According to DFT (r2SCAN), rhombohedral Cu3Se3Sr (#148) has a compression modulus of 54 GPa. At the DFT (r2SCAN) level, orthorhombic AuBaMgZn2 (#44) shows a partial DOS of Ba 5d states at EF per eV and Ba atom of 1.03, a partial DOS of Au 5d states at EF per eV and Au atom of 0.052 and a partial DOS of Zn 3d states at EF per eV and Zn atom of 0.006. At the r2SCAN+U level, orthorhombic NaO3Pu (#62) shows a depth of the opposite-spin VBM below the overall VBM of 1.04 eV and an absolute difference between majority- and minority-spin CBM energies of 0.98 eV. At the DFT (r2SCAN) level, cubic AlIrMgNi (#216) shows an elastic shear modulus of 72.4 GPa, an E of 188 GPa, a Poisson ratio of 0.30, a density ρ of 9.41 g/cm³, a bulk modulus of elasticity of 156 GPa and an elastic anisotropy index Aᵁ of 1.6. According to DFT (r2SCAN), tetragonal Au2Fe3 (#139) (remark: metallic, and in good metals electrons carry most of the heat) has a B/G of 3.72, a longitudinal sound velocity vL of 4.07 km s⁻¹, a S-wave velocity VS of 1.81 km s⁻¹, a mean sound speed of 2.05 km s⁻¹, a ΘD of 251 K and an amorphous limit of the lattice thermal conductivity of 0.73 W/m-K. As measured, O3PbZr (Pm-3m) has a density of 7.9826 g/cm³ (cubic perovskite, 520 K, X-ray density from lattice constant). As measured, O3PbZr (Pbam) has a bulk modulus of 102 GPa. According to DFT (r2SCAN), cubic O3PbZr (#221) has an elastic shear modulus of 85.3 GPa, an E of 219 GPa, a Poisson ratio of 0.29, a density ρ of 7.99 g/cm³, a bulk modulus of elasticity of 171 GPa and an elastic anisotropy index Aᵁ of 0.31. At the DFT (r2SCAN) level, monoclinic Cd2F8PbZn (#10) shows an average QTAIM atomic volume of Pb of 21.8 Å^3, an average QTAIM atomic volume of Cd of 14.8 Å^3, an average QTAIM atomic volume of Zn of 8.8 Å^3 and an average QTAIM atomic volume of F of 15.1 Å^3. According to r2SCAN+rVV10, monoclinic BaPb2Rb2S4 (#12) has an average volume per atom of 32 Å3/atom. At the DFT (r2SCAN) level, tetragonal HfIr2LaZr (#119) shows an average volume per atom of 23 Å3/atom. According to DFT (r2SCAN), orthorhombic In5Pt3Y2 (#36) has an average volume per atom of 22 Å3/atom. At the DFT (r2SCAN) level, YMgRu (P-62m) shows an elastic tensor component C11 of 126 GPa, an elastic tensor component C12 of 58.1 GPa, an elastic tensor component C13 of 73.6 GPa, an elastic tensor component C33 of 124 GPa and an elastic tensor component C44 of 54.6 GPa. At the r2SCAN+rVV10 shifted to the HSE06 gap level, monoclinic Ca2GeSnTe4 (#10) shows a static refractive index n(0) of 3.41, a high-frequency dielectric constant of 11.6, an index of refraction n for 589 nm light of 4.34, a long-wavelength birefringence of 0.159, a Δn(589 nm) of 0.572 and an optical absorption edge at 1 μm⁻¹ (direct transitions only) of 1.74 eV.